When a substitutional Au impurity at the Sn site in hexagonal Ni3Sn (substituted fraction x = 1/6) is calculated with WC, the average DOS within approximately ±0.4 eV of the Fermi level is 1.199 states/eV per atom.